Computed values

transition-state theory on r2SCAN+rVV10 (no better than guessing on published processes) run on bare Cu(111) vs. a-TiO2 (4.1 OH/nm²), initial uptake of HfCl4 after the inhibitor pyridine (100 Pa; a full layer wherever it stays), precursor pressure of 10 Pa (remark: this method missed its lab check on sticking probabilities; first steps on ideal surfaces, not a film's selectivity; one patch of a glass that a learned potential made; the limits are for a further step that takes 1 s or no time; this approach missed its lab check on selectivity; uptake on Cu(111) is rough; uptake on TiO2 may be too high) finished: lower limit of log10 of the uptake-rate ratio Cu(111)/TiO2 at 150 °C = -20.7, lower limit of log10 of the uptake-rate ratio Cu(111)/TiO2 at 250 °C = -19.8, lower limit of log10 of the uptake-rate ratio Cu(111)/TiO2 at 350 °C = -7.2, upper bound on log10 of the uptake-rate ratio, Cu(111) to TiO2, at 150 °C = -10.7, upper bound on log10 of the uptake-rate ratio, Cu(111) to TiO2, at 250 °C = -9.4, upper bound on log10 of the uptake-rate ratio, Cu(111) to TiO2, at 350 °C = 0.0